Computed values

Q: What does B2GP-PLYP-D3(BJ)//ωB97X-D3(BJ) give for gaseous Fe(CO)4(N2) (name: tetracarbonyl(dinitrogen)iron) (remark: not checked against measurements; the double hybrid and the other functionals disagree; spin-contaminated)?
A: The EA_v is -2.02 eV and the AEA to a weakly bound anionic complex of fragments is 0.22 eV.